Task: estimate the DFT (r2SCAN) result for an O atom (bonded to 3 Ga; 2.63 Å from the defect) at interstitial H (charge -1; as a hydroxyl; nearest metals Ga at 2.4 Å, Ga at 2.4 Å, Ga at 2.5 Å, In at 2.6 Å and Ga at 3.1 Å) in a-In-Ga-O (cation ratio In:Ga = 1:2) (remark: not checked against measurements; a learned potential made the glass; metals trap two of the electrons, and in HSE06 such forms are almost never as stable as charge +1; includes a lasting rearrangement of the glass; without the cell's charged background, about 0.2 eV higher per unit of positive charge; with the core hole its sign may differ).
Answer: ΔE_B(O 1s, initial state) with respect to the pristine-film O average 0.17 eV and initial-state O 1s core-level shift (CLS) from the same atom's binding energy in the pristine structure -0.40 eV

Task: estimate the r2SCAN+rVV10 result for the reaction H2O(g) → O(surface) + H2(g) on InP(110) surface carrying 24.5 adsorbed oxygen atoms per nm², with no adsorbates beforehand (1.47 nm² cell) (remark: this method missed its lab check on metals; a rebuilt layer, which a real surface needn't reach).
Answer: average reaction energy from zero to this coverage -0.62 eV

Q: What does HSE06 + one-dimensional multiphonon theory give for the F_O defect in alpha-quartz GeO2 (space group #152) (net spin 1 μB at charge 0 and 0 μB at charge -1, in a metastable form at charge 0) (remark: one charge is never the lowest (negative U); it has rearranged away from the named sites; one vibration describes it poorly; such values missed their lab check badly, and real capture can be far faster)?
A: The σ_n (direct multiphonon, 300 K, q = 0) is 3e-14 cm², the σ_n (direct multiphonon, 150 K, q = 0) is 9.4e-15 cm², the C_n (300 K, direct multiphonon capture, defect charge q = 0 before capture) is 5.5e-07 cm³/s and the thermal activation energy of σ_n near 300 K, electron capture at q = 0 is 0.04 eV.

Task: estimate the DFT-PBEsol result for the band of the Mo-O stretch of O bonded to Mo and Si (one mode per cell) at the reacting site after the step MoO2Cl2 → MoO2Cl* + Cl* on unpassivated Si(100) reconstructed into asymmetric dimers with p(2×2) periodicity (1.2 nm² cell) (remark: the product may have lower forms).
Answer: average length of the bonds undergoing the stretching vibration 1.903 angstrom

Task: estimate the LAK with a full core hole on r2SCAN geometries result for an O atom (neighbours Ga at 1.83 Å (which has 4 O), Ga at 1.88 Å (4 O), Ga at 2.14 Å (5 O)) in a-In-Ga-O (cation ratio In:Ga = 1:5) (defect-free, quenched sample 2, 1 eV broadening, energy scale calibrated to ZnO's measured peak) (remark: not checked against measurements; a learned potential made the glass).
Answer: O K-edge absorption cross section at the 1st of 2 peaks 1.04 Mb and oxygen K-edge photoabsorption cross section at peak 2 of 2 0.82 Mb

Q: What does optB88-vdW//rev-vdW-DF2 give for the reaction Ti(CH3)2Cp2* → Ti(CH3)Cp2* + CH3* on Si/Ti-terminated C54-TiSi2(131) (axes a < b < c) (remark: this method puts whole depositions too far uphill; an adsorbate's ring lies on the surface, and has nearly left its metal)?
A: The reaction energy for separately adsorbed reactants and products is -1.11 eV.

Task: estimate the DD-PBE0 on HSE06 geometries result for Ga on Al's site next to interstitial O in α-Al2O3 (space group R-3c) (charge +1, spin 1/2, about C1 symmetry, nucleus: O with 3 Al at 1.87 to 2.01 Å and 1 Ga at 2.06 Å, 3.39 Å from the atom with the most spin).
Answer: isotropic part of the ¹⁷O hyperfine tensor -9.70 MHz, electron–nuclear dipolar coupling constant T for ¹⁷O (A∥ = A_iso + 2T) -4.82 MHz, nuclear quadrupole coupling constant of ¹⁷O 2.46 MHz and net spin within the atom's Voronoi cell 0.026 electrons

Q: What does RPBE//rev-vdW-DF2 give for the step in which adsorbed CH3OH and adsorbed I react to give adsorbed CH3O and adsorbed HI on Mo(111) (remark: not checked against measurements)?
A: The reaction energy for separately adsorbed reactants and products is 1.53 eV.

Task: estimate the BEEF-vdW on rev-vdW-DF2 geometries result for an ordered monolayer of the thiol C11H24OS (R-SH → RS* + H*, R = 11-hydroxyundecyl, H* on a surface anion) on clean GaN(10-10) (2.43 molecules per nm², 2 per cell) (remark: not checked against measurements).
Answer: energy of reaction per attached molecule starting from the unfunctionalised substrate and the gas (negative if downhill) -3.20 eV

Task: estimate the LAK ΔSCF on r2SCAN geometries result for an O atom (bonded to 3 Hf at 2.06 to 2.17 Å; 2.7 Å from the defect's centre; 4.7 Å into the monoclinic HfO2(010) from the electrode's outer plane) at Ti on Hf's site (2.9 Å into the monoclinic HfO2(010) from the electrode's outer plane) in a stack of monoclinic HfO2(010) between TiN(001) electrodes with 7.5 more O per nm² (remark: atoms' shifts narrowly missed their lab check; one small model of the interface; the oxide's binding energies are probably too high).
Answer: Fermi-level-referenced O 1s binding energy (calibrated with one measured line) 530.24 eV

Q: What does RPBE//r2SCAN+rVV10 give for a neutral Be atom on Al's site in clean AlAs (110) (1.36 nm² cell) (remark: r2SCAN+rVV10 missed its lab check; may include the trapping of the dopant's carrier)?
A: The total-energy difference E_surface layer − E_6th layer is -0.13 eV, the segregation energy from the 6th to the 2nd atomic layer, negative if favorable is 0.11 eV, the ΔE_seg(L6→L3), negative for favourable segregation is 0.02 eV and the segregation energy from layer 6 to layer 4, negative if favorable is 0.00 eV.

Task: estimate the rev-vdW-DF2 result for boron interstitial in the subsurface region of Ir(100) (1.7 B atoms/nm², most stable site up to 2.15 Å deep) (remark: the real surface reconstructs, unlike this one; a host atom moved far off its site).
Answer: height h of B above the top atoms of the bare surface -0.66 angstrom, closest boron–iridium contact distance 1.97 angstrom and Bader charge of the boron atom 0.54 e

Task: estimate the optB88-vdW//rev-vdW-DF2 result for the reaction Si2H6* → 2 SiH3* on Ni/Si-terminated NiSi(111) precovered with 6.9 Cl per nm² (1.16 nm² cell) (remark: not checked against measurements).
Answer: reaction energy for separately adsorbed reactants and products -0.42 eV

Q: What does r2SCAN on r2SCAN+rVV10 geometries give for the adsorbed product of the step WF5* → WF4* + F* (earlier: WF6 dissociates at its bond to F) on bare (110)-oriented tungsten surface (coverage 0.88 per nm²) (remark: the product may have lower forms)?
A: The surface work function in the presence of the adsorbate is 5.04 eV.

Task: estimate the ωB97M-V/C-PCM//B3LYP-D4 result for the aqueous cleavage of the Si-O bond of Si(OH)3-OH by HF with H3PO4 (3 further explicit waters, etchant at 1 mol/L, its parts already together, associative path) (remark: this method missed its lab check).
Answer: relative Gibbs energy of the adduct INT2 (25 °C, separated reactants as zero) 15.0 kJ mol⁻¹ and Gibbs energy ΔG at 25 °C of the third intermediate (an adduct) referenced to infinitely separated reactants 19.3 kJ mol⁻¹

Task: estimate the r2SCAN+rVV10 result for the removal of one surface atom as Au(g) on F adsorbed on clean Au(111), coverage 4.6 nm⁻² (0.87 nm² cell) (remark: not checked against measurements; an upper bound).
Answer: removal energy at the easiest site found, with any ligands taken from the surface 4.18 eV

Q: What does B3LYP-D4/C-PCM with 12 explicit outer waters give for aqueous [Pb(C10H12N2O8)]²⁻ (roughly trigonal prismatic, singlet, ligand bound by 2 amine N and 4 carboxyl O; ligand, in any protonation state: ethylenediaminetetraacetate)?
A: The mean Pb–O_carboxyl distance is 2.602 angstrom, the average Pb–N(amino) bond distance is 2.627 angstrom, the number of H-bonds donated by the solute to the outer waters is 0.00 and the number of solute–outer water hydrogen bonds with the solute as acceptor is 11.

Task: estimate the r2SCAN+rVV10 result for one F atom on free-standing graphene with a divacancy whose 4 rim atoms each carry one H (remark: r2SCAN+rVV10 missed the one such barrier measured; the highest hop lies on one face, not in the crossing).
Answer: penetration barrier through the sheet from the landing site 1.91 eV, E_TS for permeation (relative to the free atom) -0.64 eV, transition-state energy for crossing the sheet vs. ½ F2 0.20 eV and transition-state energy for passing through, relative to an adatom on the pristine sheet 0.87 eV

Task: estimate the DFT (r2SCAN) result for an O atom (bonded to 1 Ga and 2 Zn; 3.85 Å from the defect) at an O vacancy with one H 4.2 Å away (charge -1; as H on metal; the missing O was bonded to 1 Ga and 3 Zn; the metals nearest to the vacant site are Zn at 1.4 Å, Zn at 1.4 Å, Zn at 1.6 Å, Zn at 3.4 Å and Zn at 3.4 Å) in amorphous multicomponent oxide with In, Ga and Zn cations in a mole ratio of 1:3:6 (remark: such values missed their lab check; a learned potential made the glass; metals trap two of the electrons, and in HSE06 such forms are almost never as stable as charge +1).
Answer: ¹⁷O NMR quadrupolar coupling parameter C_Q 5.59 MHz and electric-field-gradient (EFG) asymmetry η 0.18

Q: What does RPBE//rev-vdW-DF2 give for the reaction RuCp2* → Ru(cyclo[CCHCHCHCH])(Cp)* + H* on Ru(0001) precovered with 3.8 CO per nm² (1.59 nm² cell) (remark: the reactant is unbound in this method, so this means little)?
A: The E_TS − E_IS, with the adsorbed reactant as initial state is 0.30 eV.

Q: What does r2SCAN-D4//ωB97X-D3(BJ) give for the reactant complex of the gas-phase abstraction Rh(EtCp)(cod) + OH → Rh(cyclo[CH2CH2CHCHCH2CHCHCH])(EtCp) + H2O (doublet; cod: 1,5-cyclooctadiene) (remark: not checked against measurements)?
A: The enthalpy minus the summed enthalpies of the isolated reactants, all at 298 K is -83.2 kJ mol⁻¹.

Task: estimate the optB88-vdW//rev-vdW-DF2 result for adsorbed C2H4 → adsorbed CH2CH + adsorbed H on θ-CuAl2(101) with Al/Cu termination (remark: not checked against measurements).
Answer: reaction energy for separately adsorbed reactants and products 0.01 eV

Q: What does ωB97X-D3(BJ) give for the gas-phase conversion of CoCl2 to Co(CH3O)Cl via protonolysis by CH3OH with release of HCl?
A: The r_Co–O (new bond in product 1) is 1.72 angstrom, the Mayer bond order (MBO) of the newly formed Co–O bond in the first product is 1.02, the Hirshfeld partial charge on the Co atom of the first product is 0.45 e, the length of the newly formed H–Cl bond in the second product is 1.28 angstrom and the Mayer bond order (MBO) of the newly formed H–Cl bond in the second product is 0.99.

Q: What does DFT (r2SCAN) give for an O atom (bonded to 2 In, 1 Ga and 1 Zn; 3.24 Å from the defect) at interstitial H (charge -1; as H on metal; nearest metals In at 1.8 Å, In at 1.9 Å, Ga at 2.9 Å, Ga at 3.0 Å and Ga at 3.1 Å) in amorphous multicomponent oxide with In, Ga and Zn cations in a mole ratio of 3:2:1 (remark: not checked against measurements; a learned potential made the glass; usually not the lowest form at this charge; includes a lasting rearrangement of the glass; without the cell's charged background, about 0.2 eV higher per unit of positive charge; with the core hole its sign may differ)?
A: The ΔE_B(O 1s, initial state) with respect to the pristine-film O average is 0.40 eV and the initial-state O 1s core-level shift (CLS) from the same atom's binding energy in the pristine structure is 0.01 eV.

Task: estimate the harmonic transition-state theory on r2SCAN+rVV10//rev-vdW-DF2 result for the reaction Al(CH3)2Cl* → Al(CH3)2* + Cl* on Al-terminated γ-TiAl(110) precovered with 8.8 CH3 per nm² (1.37 nm² cell) (remark: the same calculation in rev-vdW-DF2 missed its lab check on clean surfaces' barriers; the layer has a lower arrangement that the search missed; the barrier may be too high, as the path starts above the reactants' lowest state; the saddle has no imaginary mode on a rigid slab; the surface itself rearranges; counts from the reactant's rearranged layer; the top may be too high, as its layer is in a higher form than the reactant's; the search may have missed a lower arrangement of the layer; may include a further rebuilding of the surface; the layer is metastable; the slab's lower magnetic state isn't used; may be too fast, as any rise to the separated fragments isn't counted).
Answer: log10 of the reactive sticking probability at 300 °C, assuming no blocking by the layer -12.7

Task: estimate the transition-state theory on PBEsol with r2SCAN+rVV10's prefactor result for the W monomer on Cu(111) with a quarter of the first-layer atoms replaced by Si (remark: not checked against measurements; functionals disagree on its spin; the added element's arrangement is assumed).
Answer: hopping rate per path in the easiest direction at 25 °C 3.8e-07 s⁻¹, hopping rate per path in the easiest direction at 100 °C 0.0027 s⁻¹, hopping rate per path in the easiest direction at 250 °C 69 s⁻¹ and hopping rate per path in the easiest direction at 400 °C 19000 s⁻¹

Q: What does hybrid DFT (HSE06) give for V_O near the SiO2/Si(001) interface (3.1 Å into the amorphous SiO2 from interface 2, at a site bonded to 2 Si) (remark: one site in one model; one charge is only metastable; its rebonding leaves an atom further out short of a bond; the defect moves or rebonds away from this site; not converged with the cell's size; this method missed its lab check; includes rebonding)?
A: The mass-weighted atomic displacement on charge capture or emission, ΔQ (+2/0) is 15.6 amu^½ Å.

Task: estimate the r2SCAN+rVV10 result for OH/NH-terminated β-Si3N4(0001) (6.0/6.0 per nm²) after swapping 6.0 OH per nm² for Br (1.50 nm² cell) (remark: from a provisional projection; the starting surface has a lower form).
Answer: ⟨ICOHP⟩ of Br–Si bonds, added Br bound to 1 Si -6.61 eV and ICOBI_avg (Br–Si) for added Br with 1 Br–Si bonds 0.87

Q: What does PBE0-D3(BJ)//ωB97X-D3(BJ) give for gaseous Ru(acac)2(NH2)2(CO) (acac: acetylacetonate) (remark: a species has a lower, rearranged form)?
A: The ΔE_ST (triplet minus singlet) is 30.4 kJ mol⁻¹.

Task: estimate the PBEsol on HSE06 geometries result for Ta on Sn's site next to Zn on Sn's site in rutile SnO2 (space group P42/mnm) (charge +1, spin 1, about C1 symmetry, nucleus: Ta with 6 O at 1.86 to 2.09 Å, part of the defect, 4.9 Å from the atom with the most spin) (remark: transition-metal guests' couplings missed their lab check; not a gapped ground state in this method; the isotropic part lacks core polarization).
Answer: ¹⁸¹Ta anisotropic hyperfine parameter b (A∥ = a + 2b) -0.09 MHz

Q: What does rev-vdW-DF2 give for a bilayer of GaSe-type GaInSe2 (Se-Ga-In-Se from the bottom) on GaSe-type GaInSe2 (Se-In-Ga-Se from the bottom) in AbbA CbbC stacking (sites lettered from the bottom, anions in capitals) (remark: not checked against measurements)?
A: The valence band edge E_v relative to the vacuum above the top surface is -5.845 eV and the energy of the conduction band bottom with the top-side vacuum level set to zero is -4.941 eV.

Q: What does PBE0-D3(BJ)//ωB97X-D3(BJ) give for the gas-phase ion-pair formation e⁻ + ScEt2(NH2) → ScEt(NH2)⁺ (rearranged) + C2H5⁻ + e⁻ (remark: not checked against measurements)?
A: The thermodynamic threshold energy at 0 K is 8.60 eV.